Calculated properties

Formula, Symmetry, Method, Calculated band gap [eV]
Na2TiTeO6, R3, PBEsol+DMFT, 4.3